First-principles data

At the HSE06-D3(BJ)//r2SCAN+rVV10 level, the reaction HfCl4 → HfCl3* + Cl* on amorphous Al2O3 with 7.2 OH per nm² (1.11 nm² cell) (remark: r2SCAN+rVV10 missed its lab check on barriers; one patch of a glass that a learned potential made; other bonds change too; the slab has a lower form) shows a transition-state energy (relative to the separated reactants) of -2.57 eV.

At the HSE06//r2SCAN+rVV10 level, the removal of one surface atom as InF(g) on initially bare InP(110), after adsorbing 0.7 HF per nm² (1.47 nm² cell) (remark: not checked against measurements; an upper bound) shows a removal energy (at the easiest site found, with any ligands taken from the surface) of 2.47 eV.

At the LAK on r2SCAN geometries level, an O atom (neighbours Zn at 1.93 Å (which has 4 O), Zn at 1.97 Å (4 O), Ga at 1.99 Å (3 O), Zn at 2.28 Å (5 O); 2.59 Å from the defect) at an O vacancy (charge +1; the missing O was bonded to 1 Ga and 2 Zn; nearest metals Ga at 1.7 Å, Zn at 2.0 Å, Zn at 2.3 Å, Ga at 3.2 Å and Ga at 3.5 Å) in amorphous oxide of Ga and Zn in the atomic ratio 1:2 (remark: not checked against measurements; a learned potential made the glass; this form is never the stable one in HSE06) shows an isotropic ¹⁷O hyperfine coupling of -59.7 MHz, a principal ¹⁷O hyperfine value (smallest in size) of -47.9 MHz, a principal ¹⁷O hyperfine value (middle in size) of -48.2 MHz and a principal ¹⁷O hyperfine value (largest in size) of -82.9 MHz.

According to rev-vdW-DF2//r2SCAN+rVV10, HfCl4/GaP(110), clean surface (coverage 0.80 per nm², intact) (remark: the same calculation in r2SCAN+rVV10 missed its lab check) has an adsorption energy (negative if bound) of -1.19 eV.

At the r2SCAN meta-GGA level, an O atom (neighbours Zn at 1.97 Å (which has 4 O), In at 2.04 Å (5 O), In at 2.05 Å (3 O); 5.2 Å from the defect) at an O vacancy holding one H (charge 0; as H on metal; the missing O was bonded to 2 Ga and 2 Zn; nearest metals Ga at 1.7 Å, Zn at 2.5 Å, Ga at 2.9 Å, In at 3.3 Å and Zn at 3.5 Å) in amorphous InGaZnO4 of low density (5.24 g/cm³) (remark: a learned potential made the glass; this form is never the stable one in HSE06) shows a net s spin on the atom (in its PAW sphere) of 0.008 electrons and a net p spin on the atom (in its PAW sphere) of 0.070 electrons.

At the transition-state theory on optB88-vdW//r2SCAN+rVV10 level, bis(tert-butylimido)bis(dimethylamido)molybdenum adsorbed on a full inhibitor layer of butylphosphonic acid (bound by BuPO3H2 → PC4H10O3* + ½ H2; 5.9 per nm²) on bare Mo(110) (1.54 nm² cell) (remark: not checked against measurements; with estimated vibrations) shows a log10 of the rate constant of molecular desorption in s⁻¹ (150 °C) of 11.1 and a log10 of the rate constant of molecular desorption in s⁻¹ (250 °C) of 12.8.

According to r2SCAN+rVV10, a surface O atom (bonded to 3 Hf, and to Si of the adsorbate; 1.3 Å below the adsorbate-free surface's top heavy atom) beside the adsorbed product of the step O-H* + Si(OEt)4 → O-Si(OEt)3* + EtOH on hydroxylated monoclinic HfO2(-111) surface (2.3 terminal OH/nm², 2.3 bridging OH/nm²) (coverage 0.76 per nm²) (remark: the product may have lower forms) has a shortest bond length O-Hf of 2.21 Å, a longest bond length O-Hf of 2.24 Å and a bond length O-Si (to the adsorbate) of 1.85 Å.

According to RPBE ΔSCF on r2SCAN+rVV10 geometries, a C atom (bonded to H, 2 C and Pt; one of 2 alike) of intact adsorbed Pt(MeCp)Me3 on Ru(0001), with a quarter layer of O in hcp hollows (2×2) (coverage 0.99 per nm²) (remark: its lab check passed, but had no case like this; partly dissociated, with a bond stretched by over 18%) has a core-level C 1s binding energy (from the Fermi level, calibrated to one measured line) of 284.04 eV.

At the HSE06 hybrid DFT level, Fe in an interstitial position (Fe_i) in zinc-blende SiGe [F-43m, no. 216] (an ordered alloy, charge +1, spin 3/2, about C3v symmetry, nucleus: Ge with 4 Si at 2.38 to 2.40 Å, 4.89 Å from the atom with the most spin) (remark: the isotropic part lacks core polarization) shows an isotropic ⁷³Ge hyperfine coupling a of -2.41 MHz and an axial ⁷³Ge hyperfine coupling b (A∥ = a + 2b) of -0.47 MHz.

At the HSE06 on r2SCAN geometries level, slip by 1/2[1-10] on (111) in InAs [F-43m] (in the shuffle set, under 3% tensile strain along the plane's normal, counting the work against that constant stress) (remark: not checked against measurements; the cell has little or no gap) shows a unstable stacking fault energy (relaxed only along the normal) of 912 mJ/m².

At the r2SCAN meta-GGA level, tetragonal pentamolybdenum trisilicide [I4/mcm, no. 140] (remark: not checked against measurements) shows a Fermi surface area summed over both spins of 19.2 Å⁻², a mean Fermi velocity of 3.85 ×10⁵ m/s and a density of states at the Fermi level of 0.485 states/(eV atom).

At the r2SCAN+rVV10 level, the reaction Si-N + H2 → Si-H + H-N of one molecule with one Si-N bond in Si52N56H16 supercell representing Si-rich amorphous SiN:H with 13 at% H (at one 1.79 Å bond picked for a low transition state, with the attacked Si bonded to 2 N and 2 Si, and the leaving N to 3 Si at angles of 112° and 115° to the bond, at the transition state) (remark: the glass is a bond-switching model; the attacked bond doesn't fully break) shows an imaginary wavenumber with the rest of the glass held still of 1333 cm-1, a distance from the attacked Si to the leaving N of 1.93 Å, a distance from the attacked Si to the molecule's attacking H of 1.82 Å, a distance from the molecule's attacking H to the transferred H of 1.06 Å and a distance from the leaving N to the transferred H of 1.28 Å.